Computed values

formula	space group	system	theory	remark	surface energy per unit area [J/m^2]
Sc6MoAs2	P-62m, #189	(10-10) surface, 6.3 Å film	r²SCAN	-	1.06
Rb4Hg2O	C2/m	(110) surface, 12.4 Å film	GGA-PBEsol	-	0.15
Mn3N	P-6m2	(11-20) surface, 7.7 Å film	r²SCAN	doubtful	1.07
Pt7Au2	P-31m, #162	(10-10) surface, 8.4 Å film	WC	doubtful: it includes the strain energy of another functional's geometry	1.95
YGa3	Pm-3m, #221	(111) surface, 7.3 Å film	WC	doubtful: it includes the strain energy of another functional's geometry	1.09
MoRu3Al2	P4/mmm	(110) surface, 6.3 Å film	r²SCAN	-	2.59
WRh3Al2	P4/mmm, #123	(101) surface, 11.0 Å film	GGA-PBEsol	-	2.75
ordered CdSn0.5Si0.5P2	I-4, #82	(100) surface, 5.8 Å film	r²SCAN+SOC	doubtful: it includes the strain energy of another functional's geometry	0.79
ordered Mg0.2Cd0.8O	I4/m, #87	(001) surface, 9.2 Å film	HSE12	doubtful: it includes the strain energy of another functional's geometry	0.67
Ca4MgTe5	R-3m, #166	(11-20) surface, 4.4 Å film	r²SCAN	-	0.51
TiNb3	Fm-3m, #225	(110) surface, 9.2 Å film	r²SCAN	-	2.10
InGa3N3As	Cm, #8	(010) surface, 5.2 Å film	MACE-MPA-0 (machine-learned potential)	-	0.56
NiAlNO	P4/nmm, #129	(101) surface, 6.3 Å film	r²SCAN	-	0.82
HfZr3Nb	P-1, #2	(010) surface, 21.0 Å film	r²SCAN	-	1.70
Mg2Ir2Si	P4/mbm, #127	(100) surface, 12.2 Å film	r²SCAN+SOC	-	1.88
InN	-	(10-10) surface, 6.1 Å film	GGA-PBEsol	-	1.27
LaAuAsH	P3m1, #156	(11-20) surface, 13.0 Å film	PBEsol+D3(BJ)	doubtful: it includes the strain energy of another functional's geometry	1.52
LiIrF6	R-3	(10-10) surface, 4.5 Å film	r²SCAN	-	0.17
TiNb3C3	R3m, #160	(11-20) surface, 7.7 Å film	MACE-MPA-0 (machine-learned potential)	-	2.70
Ti2Se	C2/m, #12	(100) surface, 13.7 Å film	HSE	doubtful: it includes the strain energy of another functional's geometry	1.02
Pd3Te2	Ibam, #72	(010) surface, 21.9 Å film	r²SCAN+SOC	doubtful: it includes the strain energy of another functional's geometry	0.39
Ba3O	Cmme, #67	(110) surface, 12.0 Å film	GGA-PBEsol	-	0.36
ordered Mg0.5Zn0.5S	Pmc2_1, #26	(010) surface, 20.3 Å film	PBEsol+D3	doubtful: it includes the strain energy of another functional's geometry	0.81
Ti3FeIr2	P4/mmm, #123	(101) surface, 14.0 Å film	HSE	doubtful: it includes the strain energy of another functional's geometry	2.87
ScZr2P	Cmcm, #63	(010) surface, 10.4 Å film	HSE	doubtful: it includes the strain energy of another functional's geometry	1.57
WCo	R-3m, #166	(11-20) surface, 8.0 Å film	CHGNet 0.3.0 (machine-learned potential)	-	2.10
ScIrCoSn	F-43m, #216	(110) surface, 8.9 Å film	HSE	doubtful: it includes the strain energy of another functional's geometry	1.59
RbSrCl3	Pnma, #62	(100) surface, 7.9 Å film	rev-vdW-DF2	doubtful: it includes the strain energy of another functional's geometry	0.34
BaMoSbO6	P312, #149	(11-20) surface, 5.4 Å film	GGA-PBEsol	-	0.53
Ti2CoIn	C2/m, #12	(110) surface, 9.0 Å film	r²SCAN	-	1.74
Sc4RhPd3	P4/mmm, #123	(110) surface, 9.1 Å film	HSE	doubtful: it includes the strain energy of another functional's geometry	1.28
Heusler YPd2Sn	-	(110) surface, 9.5 Å film	WC	-	1.26